Simulation summary

a 2-atom Pd cluster on bare TiN(100), lowest form found, unreacted with the surface
functional: r2SCAN+rVV10
remark: this method missed its lab check
per-atom atomization energy of the supported cluster, to free atoms and the bare surface: 3.16 eV

a 4-atom Bi cluster on Si(100)-(2×1), with one H on each dimer atom, lowest form found, unreacted with the surface
functional: rev-vdW-DF2
remark: the same calculation in r2SCAN+rVV10 missed its lab check
per-atom atomization energy of the supported cluster, to free atoms and the bare surface: 2.36 eV
energy required to break up into separate 2- and 2-atom clusters on the surface: 2.91 eV

a 4-atom Mn cluster on monolayer MoS2, lowest form found, unreacted with the surface
functional: r2SCAN+rVV10 in VASP
remark: this method missed its lab check; rests on an intact structure that is metastable against reacting with the surface; its magnetic state differs between methods
per-atom atomization energy of the supported cluster, to free atoms and the bare surface: 1.78 eV

6-atom Ni cluster on the bare MgO(100) surface, most favorable adsorption geometry found, cluster unreacted with the surface
functional: rev-vdW-DF2
remark: the same calculation in r2SCAN+rVV10 missed its lab check; the program warned about an electronic state
per-atom atomization energy of the supported cluster, to free atoms and the bare surface: 3.16 eV

3-atom Sn cluster on the bare AlN(10-10) surface, most favorable adsorption geometry found, cluster unreacted with the surface
functional: DFT-PBEsol
remark: the same calculation in r2SCAN+rVV10 missed its lab check; the program warned about an electronic state
per-atom atomization energy of the supported cluster, to free atoms and the bare surface: 3.48 eV

clean m-HfO2(-111) surface with an adsorbed Pt_2 cluster, most favorable adsorption geometry found, cluster unreacted with the surface
functional: rev-vdW-DF2
remark: the same calculation in r2SCAN+rVV10 missed its lab check; a lower structure may have been missed; the program warned about an electronic state
per-atom atomization energy of the supported cluster, to free atoms and the bare surface: 3.61 eV

a 4-atom Sn cluster on monolayer WSe2, lowest form found, unreacted with the surface
functional: DFT-PBEsol
remark: the same calculation in r2SCAN+rVV10 missed its lab check; the program warned about an electronic state; the flat form isn't level
per-atom atomization energy of the supported cluster, to free atoms and the bare surface: 2.64 eV

Sn_6 cluster on the clean distorted cubic TaN(100) surface, most favorable adsorption geometry found, cluster unreacted with the surface
functional: DFT-PBEsol
remark: the same calculation in r2SCAN+rVV10 missed its lab check; the program warned about an electronic state; a soft, vacancy-free slab, unlike the real crystal
per-atom atomization energy of the supported cluster, to free atoms and the bare surface: 3.64 eV

Pt_2 cluster on 1L-WS2, most favorable adsorption geometry found, cluster unreacted with the surface
functional: DFT-PBEsol
remark: the same calculation in r2SCAN+rVV10 missed its lab check; the program warned about an electronic state
per-atom atomization energy of the supported cluster, to free atoms and the bare surface: 3.48 eV

a 2-atom Sn cluster on bare tetragonal W2N(001), of the β-Mo2N type, lowest form found, unreacted with the surface
functional: DFT-PBEsol
remark: the same calculation in r2SCAN+rVV10 missed its lab check; the program warned about an electronic state; the surface is metastable, as it has a lower form
per-atom atomization energy of the supported cluster, to free atoms and the bare surface: 4.46 eV

a 6-atom Co cluster on α-cristobalite SiO2(101) with 4.9 Si-CH3 per nm², lowest form found, unreacted with the surface
functional: HSE06+D3(BJ)//r2SCAN+rVV10
remark: the same calculation in r2SCAN+rVV10 missed its lab check; rests on an intact structure that is metastable against reacting with the surface
per-atom atomization energy of the supported cluster, to free atoms and the bare surface: 1.66 eV
energy required to break up into separate 4- and 2-atom clusters on the surface: 2.72 eV

4-atom In cluster on the bare GaN(10-10) surface, most favorable adsorption geometry found, cluster unreacted with the surface
functional: HSE06+D3(BJ)//r2SCAN+rVV10
remark: the same calculation in r2SCAN+rVV10 missed its lab check
per-atom atomization energy of the supported cluster, to free atoms and the bare surface: 2.67 eV
energy required to break up into separate 2- and 2-atom clusters on the surface: 1.20 eV

Pt_5 on bare wz-ZnO(10-10), most favorable adsorption geometry found, cluster unreacted with the surface
functional: rev-vdW-DF2
remark: the same calculation in r2SCAN+rVV10 missed its lab check; the program warned about an electronic state
per-atom atomization energy of the supported cluster, to free atoms and the bare surface: 4.35 eV

a 2-atom Ni cluster on bare Ge(100), with buckled dimers (p(2×2)), lowest form found, including any reaction with the surface
functional: rev-vdW-DF2
remark: the same calculation in r2SCAN+rVV10 missed its lab check; an atom lies within the surface; it reacts with the surface, and a lower structure may well be missing; the program warned about an electronic state
per-atom atomization energy of the supported cluster, to free atoms and the bare surface: 4.56 eV

a 2-atom Nb cluster on Ru(0001), lowest form found, unreacted with the surface
functional: DFT-PBEsol
remark: the same calculation in r2SCAN+rVV10 missed its lab check; the program warned about an electronic state
per-atom atomization energy of the supported cluster, to free atoms and the bare surface: 7.57 eV

a 4-atom Ni cluster on bare α-Al2O3(0001), lowest form found, unreacted with the surface
functional: rev-vdW-DF2
remark: the same calculation in r2SCAN+rVV10 missed its lab check; the program warned about an electronic state; the flat form isn't level
per-atom atomization energy of the supported cluster, to free atoms and the bare surface: 3.17 eV

W cluster of 4 atoms on β-Si3N4(10-10) carrying 4.5 NH2/nm² and 4.5 NH/nm², most favorable adsorption geometry found, cluster unreacted with the surface
functional: HSE06+D3(BJ)//r2SCAN+rVV10
remark: the same calculation in r2SCAN+rVV10 missed its lab check; rests on an intact structure that is metastable against reacting with the surface
per-atom atomization energy of the supported cluster, to free atoms and the bare surface: 4.29 eV
energy required to break up into separate 2- and 2-atom clusters on the surface: 4.81 eV

Sn_6 cluster adsorbed on W(110), most favorable adsorption geometry found, cluster unreacted with the surface
functional: DFT-PBEsol
remark: the same calculation in r2SCAN+rVV10 missed its lab check; a larger cell may hold a lower, longer shape; the program warned about an electronic state
per-atom atomization energy of the supported cluster, to free atoms and the bare surface: 4.87 eV

Mo_6 cluster on 1L-MoTe2, most favorable adsorption geometry found, cluster unreacted with the surface
functional: HSE06+D3(BJ)//r2SCAN+rVV10
remark: the same calculation in r2SCAN+rVV10 missed its lab check; rests on an intact structure that is metastable against reacting with the surface; the program warned about an electronic state
per-atom atomization energy of the supported cluster, to free atoms and the bare surface: 3.26 eV
energy required to break up into separate 4- and 2-atom clusters on the surface: 3.97 eV